formula & space group & system & method & theoretical energy gap [eV] \\
\hline
cubic MnNi3S4 & P-43m, No. 215 & (110)-plane biaxial strain: -1.5% & HSE & 0.0 \\